Calculated properties

| formula | symmetry | method | result | measured |
|---|---|---|---|---|
| natisite-type Li2VSiO5 | - | GGA-PBEsol | calculated bandgap energy 0.91 eV | - |
| Ti3BeN | Cmcm | r²SCAN | G 120 GPa; modulus of elasticity 290 GPa | - |
| AgCuO2 | R-3m | r²SCAN | largest atom-resolved magnetic moment 0.98 μ_B; spontaneous magnetization 0.00 T; ferromagnetic stabilization energy relative to the lowest competing magnetic order -10.5 meV per magnetic atom | - |
| PrSiB3 | P4/mbm | GGA-PBE | formation energy from the elements -0.43 eV per atom | - |
| EuPb3 | Pm-3m | r²SCAN+rVV10 | bulk elastic modulus 47 GPa | - |
| KLiMn2O4 | Pmn21 | r²SCAN+U+rVV10 | formation energy from the elements -2.05 eV per atom | - |
| low-cristobalite AlPO4 | C222_1 | DD-r²SCANH | calculated bandgap energy 10.67 eV | AlPO4 (phase not stated): optical gap 8.1 eV |
| Fr2NaAcCl6 | P-3m1 | HSE | calculated minimum direct band gap 5.96 eV; mass density 3.96 g/cc; E_compound − E_competing phases 42 meV/atom | - |